DFT results

| crystal | space group | theory | r2SCAN gap without the coupling [eV] | lab value |
|---|---|---|---|---|
| MgBaRb2Cl6 | P21/c | r2SCAN | 6.00 | - |
| α-Mg3As2 | - | r2SCAN | 1.86 | band gap 2.6 eV (cubic) |
| SbCl3 | Pnma | r2SCAN | 3.91 | - |
| TiCu3NaTe4 | P-43m | r2SCAN | 1.30 | - |